DFT results

r2SCAN meta-GGA run on hexagonal CsVCl3 (space group P63/mmc), (10-10) surface, 12.4 Å film (remark: not the ground state) finished: surface energy = 0.13 J/m²
PET-MAD-S 1.6 (machine-learned potential) run on Y₄N₂Te₃ (space group C2/m), (010)-oriented surface, 6.1 Å thick film finished: surface energy = 0.94 J/m²